First-principles data

DFT (r2SCAN) predicts that L10 FePd has a ρ of 9.84 g/cm^3, a decomposition energy (negative if stable) of 8 meV atom⁻¹, a cohesive energy per atom of 4.50 eV per atom and a density of states at the Fermi level of 0.61 per eV per atom.